Simulation summary

Crystal	Space group	Theory	Result
PtTi2Te6	P-31m	r2SCAN+rVV10	CIELAB lightness 70; CIELAB red-green coordinate a* 1; b* value -6; chroma C* 6
Tl4USe4	C2/m, No. 12	r2SCAN+rVV10	theoretical minimum direct band gap 0.77 eV